First-principles data

Crystal & Case & Theory & Remark & ⁷¹Ga C_Q [MHz] \\
\hline
amorphous InGaZnO4 with a low mass density of 5.24 g cm⁻³ & Ga atom (bonded to 4 O; 3.10 Å from the defect) at interstitial H (charge -1; as a hydroxyl; nearest metals Ga at 2.4 Å, Zn at 2.5 Å, Ga at 3.1 Å, Ga at 3.6 Å and Zn at 3.6 Å) & HSE06 on r2SCAN geometries & such values missed their lab check; a learned potential made the glass; it may ionize in a larger cell; metals trap two of the electrons, and in HSE06 such forms are almost never as stable as charge +1; includes a lasting rearrangement of the glass & -15.3 \\